According to PBE0, Sn2Cs2O3 (I213) has a band gap by PBE0 of 2.76 eV.
According to PBE0, ordered Sr0.25Ca0.75O (R-3m) has a band gap by PBE0 of 5.77 eV.
According to PBE0, MnClF (Pmmn) has a band gap by PBE0 of 5.67 eV.